1. Y5Mg24 [I-43m], (211) surface, ending in Mg over 4 Mg and, on the other side, ending in Mg over 2 Mg and 2 Mg: r2SCAN mean surface excess energy per unit area 0.91 J/m2, mean surface stress (f<sub>xx</sub> + f<sub>yy</sub>)/2 (tension positive) 0.6 N/m
2. alpha-SrSiO3 [C2/c], F on O's site, site 8f at 0.22 0.41 0.38: HSE06 (+1/−1) level relative to the valence band maximum 5.02 eV, (+1/−1) level's depth below the conduction band minimum 1.40 eV